Computed values

* Mg3N2 (space group P-3m1): LC-ωPBE calculated smallest direct gap 8.206 eV; vs expt.: Mg3N2 (anti-bixbyite, Ia-3): band gap 2.8 eV
* CdO (space group I4/m): optB86b-vdW calculated smallest direct gap 0.244 eV; vs expt.: CdO (Fm-3m): smallest direct gap 2.3 eV (approximate)
* TiSi5C6 (space group R3): HSE06 calculated smallest direct gap 3.124 eV
* Ga2BP3 (space group P3m1), +2.4% uniaxial strain along [0001]: GLLB-SC calculated smallest direct gap 1.589 eV
* Al3P2As (space group Imm2), +0.8% (001) biaxial strain: HSE06 calculated smallest direct gap 2.319 eV
* InAl3O6 (space group R-3): PBEsol calculated smallest direct gap 3.872 eV
* Cs6OTe2 (space group Fm-3m): HSE06 calculated smallest direct gap 2.360 eV, hole mass (harmonic mean over directions) 0.649 m_e
* RbNaLi2S2 (space group P4mm): HSE06 calculated smallest direct gap 3.374 eV
* Al3PSb2 (space group I-4m2), -0.5% biaxial strain in the (110) plane: HSE06 calculated smallest direct gap 1.457 eV
* Sn3HfO8 (space group P-4m2), under 2.5 GPa: HSE12s calculated smallest direct gap 4.982 eV
* Cu2HgGeS2Te2 (space group Fmm2), +0.8% (010) biaxial strain: HSE06 (remark: doubtful) calculated smallest direct gap 0.627 eV
* HfSnO4 (space group C2/c), +1.5% biaxial strain in the (100) plane: HSE06 calculated smallest direct gap 4.791 eV